DFT results

transfer of CH2CHCHCH from adsorbed Ru(CH2CHCHCH) to the Ru(0001) surface, leaving a Ru adatom
functional: harmonic transition-state theory on r²SCAN+rVV10//rev-vdW-DF2
remark: the same calculation in rev-vdW-DF2 missed its lab check on barriers
log10 of the forward rate constant in s⁻¹ (200 °C): 7.4
log10 of the forward rate constant in s⁻¹ (300 °C): 8.4
log10 of the forward rate constant in s⁻¹ (400 °C): 9.0
log10 of the backward rate constant in s⁻¹ (300 °C, per site at unit coverages): 6.3

the reaction MoO(PhEt)* → MoO* + PhEt* on Mo(110), PhEt: ethylbenzene
functional: harmonic transition-state theory on r²SCAN+rVV10//rev-vdW-DF2
remark: the same calculation in rev-vdW-DF2 missed its lab check on barriers; the saddle has no imaginary mode on a rigid slab
log10 of the forward rate constant in s⁻¹ (200 °C): 5.1
log10 of the forward rate constant in s⁻¹ (300 °C): 6.5
log10 of the forward rate constant in s⁻¹ (400 °C): 7.4
log10 of the backward rate constant in s⁻¹ (300 °C, per site at unit coverages): 8.7

the reaction Ti(CH3CH(CH3)O)2* → Ti(CH3CH(CH3)O)(CH3C(CH3)O)* + H* on N/Ti-terminated TiN(100)
functional: harmonic transition-state theory on rev-vdW-DF2
remark: this method missed its lab check on barriers; the barrier may be too low, as DFT didn't follow the whole path
log10 of the forward rate constant in s⁻¹ (200 °C): 2.2
log10 of the forward rate constant in s⁻¹ (300 °C): 4.1
log10 of the forward rate constant in s⁻¹ (400 °C): 5.4

surface reaction PF(ads) → F(ads) + P(ads) on Si-terminated CoSi2(111)
functional: harmonic transition-state theory on optB88-vdW//rev-vdW-DF2
remark: the same calculation in rev-vdW-DF2 missed its lab check on barriers
log10 of the forward rate constant in s⁻¹ (200 °C): 9.2
log10 of the forward rate constant in s⁻¹ (300 °C): 9.8
log10 of the forward rate constant in s⁻¹ (400 °C): 10.2
log10 of the backward rate constant in s⁻¹ (300 °C, per site at unit coverages): 3.5

BCl3* → BCl2* + Cl* on Rh(111)
functional: harmonic transition-state theory on r²SCAN+rVV10//rev-vdW-DF2
remark: the same calculation in rev-vdW-DF2 missed its lab check on barriers; the slab's lower magnetic state isn't used
log10 of the forward rate constant in s⁻¹ (200 °C): 12.2
log10 of the forward rate constant in s⁻¹ (300 °C): 12.3
log10 of the forward rate constant in s⁻¹ (400 °C): 12.4
log10 of the backward rate constant in s⁻¹ (300 °C, per site at unit coverages): 4.2
log10 of the reaction probability per collision from the gas (300 °C): 0.0

Al(CH3)F2(ads) → AlF2(ads) + CH3(ads) on W(110)
functional: harmonic transition-state theory on RPBE//rev-vdW-DF2
remark: no saddle, as the path falls straight to the products
log10 of the forward rate constant in s⁻¹ (200 °C): 11.4
log10 of the forward rate constant in s⁻¹ (300 °C): 11.5
log10 of the forward rate constant in s⁻¹ (400 °C): 11.6
log10 of the backward rate constant in s⁻¹ (300 °C, per site at unit coverages): 9.5
log10 of the reaction probability per collision from the gas (300 °C): 0.0

dissociation of adsorbed CH3NC(CH2)NCH3 into adsorbed CH3NC(CH2)NCH2 and an adsorbed H atom on Si-terminated MnP-type RhSi(011) (axes b < a < c)
functional: harmonic transition-state theory on RPBE//rev-vdW-DF2
log10 of the forward rate constant in s⁻¹ (200 °C): 1.5
log10 of the forward rate constant in s⁻¹ (300 °C): 3.4
log10 of the forward rate constant in s⁻¹ (400 °C): 4.8
log10 of the backward rate constant in s⁻¹ (300 °C, per site at unit coverages): 10.1

reaction CO* → C* + O* on Al/Ni-terminated NiAl(110) precovered with 4.3 CO per nm², 0.94 nm² cell
functional: harmonic transition-state theory on rev-vdW-DF2
remark: this method missed its lab check on clean surfaces' barriers
log10 of the forward rate constant in s⁻¹ (200 °C): -5.1
log10 of the forward rate constant in s⁻¹ (300 °C): -2.2
log10 of the forward rate constant in s⁻¹ (400 °C): -0.1
log10 of the backward rate constant in s⁻¹ (300 °C, per site at unit coverages): -4.5
log10 of the reaction probability per collision from the gas (300 °C, if the layer doesn't block it): -7.4